{"formula": "Ru₄VNb₅", "sg": "No. 12", "xc": "r2SCAN meta-GGA", "shear modulus G [GPa]": 91.0, "Young's modulus E [GPa]": 241, "Poisson coefficient": 0.32, "theoretical density [g cm⁻³]": 9.72, "bulk modulus [GPa]": 227, "elastic anisotropy (universal index)": 0.08}
{"formula": "Ga₂Sr", "sg": "No. 191", "xc": "r2SCAN meta-GGA", "unsigned quadrupole coupling constant (QCC) of Ga [MHz]": 16.0, "Ga NQR frequency ν_NQR (highest line) [MHz]": 8.02}
{"formula": "NpBi₂K₃S₆", "sg": "No. 12", "case": "recoil-free γ-ray resonance absorption by neptunium-237", "xc": "r2SCAN+rVV10", "chemical isomer shift of neptunium with respect to NpAl₂ [mm/s]": 22}
{"formula": "Nd2TeS2", "sg": "P-3m1", "xc": "r2SCAN+rVV10", "electron effective mass for density of states calculations [m0]": 0.89, "N_c at 300 K [cm^-3]": 2.1e+19, "gap to the next-higher conduction band [eV]": 1.28, "effective mass of a hole (m*_h) [m0]": 0.57, "m_h* (DOS) [m0]": 0.53, "N_V (300 K) [cm^-3]": 9.6e+18}
{"formula": "HgRb₂GeBr₆", "sg": "No. 148", "xc": "r2SCAN + SOC", "VB spin splitting [meV]": 0.00, "valence-band spin-splitting coefficient α [eV Å]": 0.00, "conduction-band spin splitting [meV]": 0.00, "SOC-induced spin-splitting parameter α (conduction band) [eV Å]": 0.00}
{"formula": "Al₇Pd₄Y₃", "sg": "No. 12", "xc": "r2SCAN meta-GGA", "DOS at the Fermi level [per eV per atom]": 0.47}
{"formula": "VLaO₄", "sg": "No. 88", "xc": "r2SCAN meta-GGA", "La 5d PDOS per atom integrated over occupied states": 1.0, "centroid of the occupied La 5d PDOS (E_VBM = 0) [eV]": -2.76, "La 4f PDOS per atom integrated over occupied states": 0.2, "centroid of the occupied La 4f PDOS (E_VBM = 0) [eV]": -1.82, "V 3d PDOS per atom integrated over occupied states": 2.9, "centroid of the occupied V 3d PDOS (E_VBM = 0) [eV]": -3.08}
{"formula": "Al₂Sr₂Ge₃", "sg": "No. 12", "xc": "r2SCAN meta-GGA", "elastic stiffness constant C11 [GPa]": 101, "elastic stiffness constant C12 [GPa]": 22.5, "elastic stiffness constant C13 [GPa]": 27.2, "elastic stiffness constant C22 [GPa]": 91.9, "elastic stiffness constant C23 [GPa]": 37.8, "elastic stiffness constant C33 [GPa]": 96.5}